First-principles data

With DFT (r2SCAN), we obtain for Ag diffusion in bulk fcc Au (remark: this method missed its lab check) an energy of the substitutional Ag above the most stable state of Ag there of 0.00 eV and an energy of the pair of substitutional Ag and a vacancy on Au sites above the most stable state of Ag there of 0.42 eV.